First-principles data

Ag(100) (Fm-3m)/Ge(111) (Fd-3m) contact, lattice match 3; r2SCAN+rVV10 with HSE06 band edges (remark: this method failed a lab check: a barrier's change between two metals on one substrate); n-type barrier height 0.741 eV; p-type barrier height -0.0701 eV; vs experiment: Ag on Ge: Schottky barrier for electrons 0.54 eV (300 K, n-type, highest reported value)
In0.0625Ga0.9375As/Al0.0625Ga0.9375As0.9375Sb0.0625 on GaAs(001); HSE06 + spin-orbit coupling; conduction-band offset (second layer minus the first layer) 0.0896 eV; valence-band offset (first layer minus the second layer) -0.0551 eV; calculated band gap of the first layer 1.19 eV; calculated band gap of the second layer 1.23 eV
film of PtAs2(100) (Pa-3) on LiF(100) (Fm-3m), lattice match 2; r2SCAN+rVV10 with HSE06 band edges; valence-band offset (film minus the substrate) 4.12 eV
film of C(110) (Fd-3m) on TaRuSb(110) (F-43m); r2SCAN+rVV10 with HSE06 band edges; valence-band offset (film minus the substrate) 0.135 eV; conduction-band offset (film minus the substrate) 4.19 eV
Fe4MnHf [F-43m]; DFT-r2SCAN; shear modulus 78 GPa; E-modulus 197 GPa
Cu(110) (Fm-3m)/KYS2(10-14) (R-3m) interface, lattice match 2; r2SCAN+rVV10; shortest interatomic distance across the interface 2.29 Å; interface dipole Δ 1.63 eV
interface of In0.9375Al0.0625As0.875Sb0.125 with In0.125Al0.875As0.5625Sb0.4375, (001) orientation, at the in-plane lattice constant of GaSb; HSE06 + spin-orbit coupling; conduction-band offset (second layer minus the first layer) 1.00 eV; valence-band offset (first layer minus the second layer) 0.0709 eV; calculated band gap of the first layer 0.250 eV; calculated band gap of the second layer 1.33 eV
BaCu2O2(001) (I41/amd)/SrO(100) (Fm-3m) interface; r2SCAN+rVV10; ideal work of separation 1.01 J/m2; shortest interatomic distance across the interface 1.80 Å; interface dipole Δ 1.09 eV
HfSi/Ge(111) stack; DFT-r2SCAN; interfacial energy 0.727 J/m2
film of SnWO4(110) (Pnna) on BiVO4(110) (C2/c); r2SCAN+rVV10 with HSE06 band edges; valence-band offset (film minus the substrate) 1.21 eV; conduction-band offset (film minus the substrate) -0.154 eV
P63/mmc Be(0001) on P31c Si3N4(10-10); r2SCAN+rVV10; shortest interatomic distance across the interface 1.58 Å; interface dipole Δ 0.557 eV
HfSiS(001) (P4/nmm)/ZnGeP2(100) (I-42d) contact; r2SCAN+rVV10 with HSE06 band edges (remark: this method failed a lab check: a barrier's change between two metals on one substrate); n-type barrier height 1.13 eV; p-type barrier height 0.733 eV
AlOCl on PtSe2; r2SCAN+rVV10 with HSE06 band edges; conduction-band offset (top layer minus the bottom layer) 2.71 eV
Fm-3m Al(110) on P21/m Zn3Mo2O9(001); r2SCAN+rVV10; shortest interatomic distance across the interface 1.82 Å; interface dipole Δ 0.153 eV
elemental thallium [P63/mmc]; DFT-r2SCAN; E_form 0.00 eV atom⁻¹
Cmcm Pd3S(111) on F-43m CdS(100); r2SCAN+rVV10 with HSE06 band edges (remark: this method failed a lab check: a barrier's change between two metals on one substrate); n-type barrier height 0.476 eV; p-type barrier height 1.63 eV